Calculations on ZnCoMo (I4mm, #107) with r²SCAN yield a nearest neighbours (Co–Zn) of 2.52 Å and a nearest neighbours (Mo–Co) of 2.56 Å.